Simulation summary

At the DD-PBE0 on HSE06 geometries level, the Au_Ti defect in tetragonal SrTiO3 (I4/mcm, #140) (charge -2, spin 1/2, about C1 symmetry, nucleus: Sr with 11 O at 2.55 to 2.91 Å, 3.4 Å from the atom with the most spin) (remark: this charge is never the stable one; some of the distortion may be the host's own; the isotropic part lacks core polarization) shows an isotropic ⁸⁷Sr hyperfine coupling a of 0.63 MHz and an axial ⁸⁷Sr hyperfine coupling b (A∥ = a + 2b) of -0.02 MHz. According to DD-PBE0 on HSE06 geometries, the Sr_Ga defect in monoclinic Ga2O3 (charge 0, spin 1/2, on the Ga site with 6 O at a mean 2.00 Å, about C1 symmetry, nucleus: Sr with 7 O at 2.25 to 2.95 Å, part of the defect, 2.39 Å from the atom with the most spin) (remark: a lower, rearranged state exists; the isotropic part lacks core polarization) has an isotropic ⁸⁷Sr hyperfine coupling a of -5.43 MHz and an axial ⁸⁷Sr hyperfine coupling b (A∥ = a + 2b) of -4.83 MHz.